[r²SCAN] bixbyite In2O3 (space group Ia-3), Zn on In's site, C2-symmetric In site, charge +3, 2 unpaired electrons (remark: rough, as an atom is too loosely held to be harmonic; sensitive to a small gap between the defect's levels): Zn–O stretching force constant for the 2 nearest O neighbors = 6.7 eV/Å², radial force constant per pair for the 3rd to 4th shortest Zn–O distances = 4.3 eV/Å², Zn–O stretching force constant for the 5th to 6th nearest O atoms = 1.0 eV/Å²